With HSE06, we obtain for interstitial C in beta-Si3N4 in P63/m (net spin 0 μB at charge +4 and 1 μB at charge +3) (remark: an unsure charge correction) a transition level above valence band (+4/+3) of 0.10 eV and a transition level below conduction band (+4/+3) of 5.66 eV.
With DD-RSH-CAM, we obtain for interstitial W in wurtzite gallium(III) nitride (remark: a lower state may be missing; spin-orbit coupling matters here, and is left out; less sure for a partly filled d or f shell; an unsure finite-size correction; this method missed its lab check) a transition level above valence band (+5/+4) of 0.66 eV and a transition level below conduction band (+5/+4) of 2.98 eV.
Calculations on a Li-on-Zr substitution in monoclinic zirconium dioxide in P2_1/c, No. 14 with HSE06 (remark: the host's gap may be too narrow) yield a transition level above valence band (+1/-1) of 1.62 eV, a transition level below conduction band (+1/-1) of 3.65 eV, a transition level above valence band (-1/-3) of 1.67 eV and a transition level below conduction band (-1/-3) of 3.60 eV.
Calculations on Li on In's site in zinc-blende InP in F-43m with HSE06 (remark: may be too deep) yield a transition level above valence band (-1/-2) of 0.36 eV and a transition level below conduction band (-1/-2) of 1.06 eV.
With r²SCAN+rVV10 + SOC, we obtain for the W vacancy in free-standing monolayer 2H-WSe2 under 4% biaxial tensile strain (remark: such values missed their lab check) a transition level above valence band (-1/-2) of 1.43 eV, a transition level below conduction band (-1/-2) of -0.47 eV and a transition level relative to the vacuum level (-1/-2) of -3.83 eV.
With rev-vdW-DF2, we obtain for free-standing 2H-WS2 monolayer with Ir at the W site (remark: such values missed their lab check) a transition level above valence band (0/-1) of 1.30 eV, a transition level below conduction band (0/-1) of 0.56 eV and a transition level relative to the vacuum level (0/-1) of -4.62 eV.
With r²SCAN with HSE06 band edges, we obtain for interstitial C in zinc-blende aluminium phosphide in F-43m, No. 216 (remark: a lower state may be missing) a transition level above valence band (+1/0) of 0.89 eV, a transition level below conduction band (+1/0) of 1.39 eV, a transition level above valence band (0/-1) of 1.94 eV and a transition level below conduction band (0/-1) of 0.34 eV.
With HSE06, we obtain for a Br-on-O substitution in m-hafnia (4e site, 3 Hf + 1 O neighbors, mean distance 2.19 Å) (remark: the host's gap may be too narrow; this method missed its lab check) a transition level above valence band (+1/0) of 5.20 eV and a transition level below conduction band (+1/0) of 0.48 eV.
Calculations on the B–Ge complex (B_{Al}–Ge_{Al}) in w-aluminum nitride (energetically preferred configuration in each charge state) with r2SCAN (remark: its two charges lie on unlike sites or axes; not checked against measurements) yield a transition level above valence band (+1/-1) of 3.86 eV, a pressure coefficient of the transition level's height above the valence band (+1/-1) of 40 meV/GPa and a pressure coefficient of the transition level's depth below the conduction band (+1/-1) of 2 meV/GPa.
Calculations on Si on Ca's site in CaF2 in Fm-3m with r²SCAN with HSE06 band edges (remark: the host's gap may be too narrow) yield a transition level above valence band (+2/0) of 6.08 eV, a transition level below conduction band (+2/0) of 3.36 eV, a transition level above valence band (0/-1) of 7.80 eV and a transition level below conduction band (0/-1) of 1.65 eV.
With HSE06, we obtain for a vanadium-on-La substitution in hexagonal lanthana in P-3m1, No. 164 (remark: less sure for a partly filled d or f shell; r2SCAN misplaces the host's 4f levels; the host's gap may be too narrow; this method missed its lab check) a transition level above valence band (-1/-2) of 4.75 eV and a transition level below conduction band (-1/-2) of 0.52 eV.
With HSE06, we obtain for interstitial Ta in zinc-blende aluminum arsenide (remark: a lower state may be missing; spin-orbit coupling matters here, and is left out; less sure for a partly filled d or f shell; this method missed its lab check) a transition level above valence band (+2/+1) of 1.12 eV, a transition level below conduction band (+2/+1) of 0.97 eV, a transition level above valence band (+1/0) of 1.61 eV and a transition level below conduction band (+1/0) of 0.48 eV.
With rev-vdW-DF2, we obtain for a vacancy of Se beside a vacancy of Se across the layer in free-standing monolayer SnSe (puckered) (remark: an unsure charge correction; such values missed their lab check) a transition level above valence band (+2/0) of 0.18 eV, a transition level below conduction band (+2/0) of 0.83 eV and a transition level relative to the vacuum level (+2/0) of -4.35 eV.
Calculations on a Tc-on-Si substitution in 4H-silicon carbide (energetically preferred configuration in each charge state) with DD-r²SCAN (remark: not checked against measurements) yield a transition level above valence band (+1/0) of 1.85 eV, a pressure coefficient of the transition level's height above the valence band (+1/0) of 6 meV/GPa and a pressure coefficient of the transition level's depth below the conduction band (+1/0) of -3 meV/GPa.
Calculations on the N_O defect in melt-quenched amorphous InGaZnO4 (quench rate: 3 K/ps) (O position, pre-defect bond distances (Å): 1.88 (Ga), 2.02 (Zn), 2.10 (Zn), 2.29 (In)) with HSE06 (remark: a learned potential made the glass; not checked against measurements, and a related check on crystals missed; one site in one model; includes a lasting rearrangement of the glass) yield a transition level above valence band (+1/-1) of 2.06 eV.
Calculations on an adatom of Ge on free-standing puckered monolayer GeSe with rev-vdW-DF2 (remark: the same atoms are lower as another defect; such values missed their lab check) yield a transition level above valence band (+1/0) of 0.13 eV, a transition level below conduction band (+1/0) of 1.06 eV, a transition level relative to the vacuum level (+1/0) of -4.58 eV, a transition level above valence band (0/-1) of 1.09 eV, a transition level below conduction band (0/-1) of 0.10 eV and a transition level relative to the vacuum level (0/-1) of -3.63 eV.
With DD-RSH-CAM, we obtain for an In-on-Ge substitution in GeSi3 in P-4m2, No. 115 (alloy with ordered site occupancies) (remark: may be too deep; this method missed its lab check) a transition level above valence band (0/-1) of 0.18 eV and a transition level below conduction band (0/-1) of 0.71 eV.
With r²SCAN+rVV10 on r²SCAN geometries, we obtain for an extra Mo atom in hydrogenated amorphous silicon nitride (SiN:H) with 20% H (mean over cells' lowest sites) (remark: not checked against measurements; the glass is a bond-switching model) a transition level above valence band (+1/0) of 2.09 eV.
With rev-vdW-DF2, we obtain for free-standing 2H-MoS2 monolayer with Ir at the Mo site (remark: such values missed their lab check) a transition level above valence band (+2/+1) of -0.41 eV, a transition level below conduction band (+2/+1) of 2.14 eV, a transition level relative to the vacuum level (+2/+1) of -6.57 eV, a transition level above valence band (+1/0) of 0.76 eV, a transition level below conduction band (+1/0) of 0.97 eV and a transition level relative to the vacuum level (+1/0) of -5.40 eV.
Calculations on an Al-on-Ge substitution in rutile germania with r²SCAN with HSE06 band edges + a polaron self-interaction correction (remark: the host's gap may be too narrow; this method missed its lab check) yield a transition level above valence band (0/-1) of 0.68 eV and a transition level below conduction band (0/-1) of 3.07 eV.
With HSE06, we obtain for the Zn–Cu complex (Zn_{Si}–Cu_{i}) in diamond cubic silicon in Fd-3m, No. 227 (energetically preferred configuration in each charge state) (remark: the spin is unsure) a transition level above valence band (+1/0) of 0.07 eV, a pressure coefficient of the transition level's height above the valence band (+1/0) of -5 meV/GPa and a pressure coefficient of the transition level's depth below the conduction band (+1/0) of -13 meV/GPa.
With HSE06, we obtain for a Pd-on-Mg substitution in magnesia (MgO) in Fm-3m, No. 225 (energetically preferred configuration in each charge state) (remark: not checked against measurements) a transition level above valence band (+1/0) of 2.24 eV, a pressure coefficient of the transition level's height above the valence band (+1/0) of 13 meV/GPa and a pressure coefficient of the transition level's depth below the conduction band (+1/0) of 52 meV/GPa.
Calculations on a Zn-on-Ga substitution in cubic gallium antimonide with HSE06 + a hydrogenic model with r²SCAN's band mass (remark: an unsure finite-size correction; spin-orbit coupling matters here, and is left out; not checked against measurements) yield a transition level above valence band (0/-1) of 0.02 eV and a transition level below conduction band (0/-1) of 0.86 eV. Experimentally, GaSb (F-43m) has a defect level above the valence band of 0.037 eV (for Zn, acceptor) and a defect level above the valence band of 0.024 eV (for Zn, acceptor).
With rev-vdW-DF2, we obtain for substrate-free 1L 1T-SnSe2 containing an intralayer N interstitial (remark: the same atoms are lower as another defect; such values missed their lab check) a transition level above valence band (+2/+1) of -0.54 eV, a transition level below conduction band (+2/+1) of 1.26 eV, a transition level relative to the vacuum level (+2/+1) of -6.72 eV, a transition level above valence band (+1/0) of -0.02 eV, a transition level below conduction band (+1/0) of 0.74 eV and a transition level relative to the vacuum level (+1/0) of -6.20 eV.